Simulation summary

compound, symmetry, functional, remark, B0 [GPa]
Mg₂Cd₂Zn₃HgTe₈, No. 8, PET-MAD-S 1.6 (machine-learned potential), -, 41
Sn₃GeS₆Se₂, No. 12, DFT (LDA), -, 46
ScAl₂B₅N₈, No. 8, PET-OMat-S (machine-learned potential), -, 245
AgCuIn4, I422, DFT-PBEsol, -, 71
AuCuSn2, Pnnm, DFT-PBE, -, 75
IrRh₂Al₃, No. 164, MACE-MPA-0 (machine-learned potential), -, 220
CoNi₅Cu₂, No. 6, PET-OMat-S (machine-learned potential), -, 187
CoPtNi, P3m1, MACE-MPA-0 (machine-learned potential), -, 216
Fe4AsP, P4mm, MACE-MPA-0 (machine-learned potential), not the ground state, 123
CdSnGe₂O₇, No. 5, MACE-MPA-0 (machine-learned potential), -, 123
SnBiSbTe₄, No. 12, PET-MAD-S 1.6 (machine-learned potential), -, 40
HfZrTiS₆, No. 146, PET-MAD-S 1.6+D3(BJ) (machine-learned potential), -, 41
InGaAlP₃, No. 156, DFT-PBEsol, -, 78
In₅P₂As₂Sb, No. 119, DFT-PBEsol, -, 56
Ru₂IrAg, No. 47, DFT-PBE, -, 205
Hg2SSe, P63mc, Stillinger-Weber (force field), -, 59